DFT results

Hafnium-site silicon paired with oxygen-site sulfur in m-hafnia (charge 0, on the O site with 4 Hf at 2.14 to 2.25 Å, atom: Hf with 6 O at 2.02 to 2.24 Å and 1 S at 2.50 Å, 2.5 Å from the defect) was studied in r2SCAN, where its Bader charge of Hf (ground state) equals 2.59 e and its change in the Bader charge of Hf (from the perfect crystal) equals -0.06 e.